First-principles data

In₃GeN in Pm3̄m, at 12 GPa / r²SCAN+SOC / electronic density of states near the Fermi level (within about 0.2 eV) 0.174 states/eV per atom
CaZn₂Bi₂ in P3̄m1 / WC / electronic density of states near the Fermi level (within about 0.2 eV) 0.076 states/eV per atom